DFT results

Compound	Space group	Case	Functional	Remark	Result
Cs$_2$Mn$_3$Se$_4$	Ibam	-	r²SCAN	-	maximum on-site magnetic moment 4.25 μ_B; saturation magnetic polarisation J$_s$ 0.00 T; ferromagnetic stabilization energy relative to the lowest competing magnetic order -227 meV per magnetic atom
La$_2$TaSbO$_8$	I$\bar{4}$	-	HSE	-	formation energy per atom -2.86 eV per atom
Ti$_4$C$_2$N	C2/m	-	r²SCAN	-	magnetic moment per atom 0.00 μB per atom
KGe$_3$NbO$_9$	P$\bar{6}$c2	compare: mixture	GGA-PBEsol	-	volume calculated with the PBEsol functional 15.49 A^3/atom; PBEsol formation energy -2.019 eV per atom
Mo3Cl7	C2/m	-	r²SCAN+U+rVV10	-	theoretical electronic band gap 2.78 eV
MnCoB	P4/mbm	-	r²SCAN	-	magnetic moment per atom 1.49 μB per atom
GdTh$_2$Sb$_3$	P6$_3$/mmc	-	r²SCAN+rVV10	the magnetic order is undecided	magnetic moment per atom 0.00 μB per atom
TlNb$_2$CTe$_2$	P$\bar{3}$m1	-	r²SCAN	-	mass density 8.41 g/cm3; cohesive energy per atom 5.01 eV per atom; DOS at E$_F$ 0.346 per eV per atom
AuPb$_3$	I$\bar{4}$2m	-	r²SCAN	-	ratio of the DOS at E$_F$ to the average DOS on the fuller side 0.97; electronic density of states (DOS) averaged over the fuller side 0.46 per eV per atom
K$_2$As$_3$	Fmmm	-	GGA-PBE	-	volume 33.2 A^3/atom
U$_2$In$_3$Sn$_3$	Pmmm	-	r²SCAN	-	mass density 9.67 g/cm3; formation energy with respect to competing phases -9 meV atom⁻¹; cohesive energy per atom 3.79 eV per atom; DOS at E$_F$ 0.57 per eV per atom
RbPbBr$_3$	Cmcm	-	a fit to the RPA's screening (on r²SCAN's bands)	-	inverse screening length μ 1.14 Å⁻¹
Ta₂ZnB₂	I4/mmm, no. 139	no spin	r²SCAN	-	volume 12.7 A^3/atom
Ag$_3$AuS$_2$	R$\bar{3}$m	-	r²SCAN+rVV10	-	magnetic moment per atom 0.00 μB per atom
BaCrO$_3$(TeO$_3$)	P2$_1$	-	r²SCAN+U	-	formation energy per atom -1.93 eV per atom
Zr$_2$CrPd$_3$	P$\bar{3}$m1	-	GGA-PBE	-	volume 17.6 A^3/atom
Be$_2$CoO$_3$	Cc	-	r²SCAN	-	mass density 4.22 g/cm3; cohesive energy per atom 5.75 eV per atom
LiSrSb	Pnma	-	an optimally tuned hybrid with spin-orbit coupling	-	theoretical electronic band gap 1.22 eV
V2BO4	Imm2	no spin	GGA-PBE	-	mass density 5.09 g/cm3; cohesive energy per atom 6.38 eV per atom; DOS at E$_F$ 0.52 per eV per atom
Ca$_5$MgB$_2$N$_6$	Pmm2	-	r²SCAN	-	magnetic moment per atom 0.00 μB per atom
Sr$_2$BiGaO$_6$	I4/m	-	r²SCAN	-	formation energy per atom -2.18 eV per atom
cubic DyCu₃Mn₄O₁₂	Im3̄	-	r²SCAN	-	mass density 6.72 g/cm3; formation energy with respect to competing phases 2 meV atom⁻¹; DOS at E$_F$ 0.20 per eV per atom
Ni2ZnSn	Fm-3m	-	r²SCAN	-	theoretical electronic band gap 0.00 eV
BaLaAlO$_4$	I4mm	-	r²SCAN	-	mass density 6.41 g/cm3; formation energy with respect to competing phases 78 meV atom⁻¹; cohesive energy per atom 6.32 eV per atom